| Crystal | Space group | Theory | Remark | Enthalpy of mixing ΔH_mix from the R-3m end members RhSb3S8 and RhSb3Se8 [meV per atom] |
|---|---|---|---|---|
| RhSb3Se3S5 | No. 8 | LAK | doubtful: it includes the strain energy of another functional's geometry | 5.964 |